DFT results

SnIrTe (P21/c) by r2SCAN+rVV10 -> formation enthalpy -0.41 eV/atom
Ga2Al4O9 (C2/m) by HSE06 -> formation enthalpy -2.75 eV/atom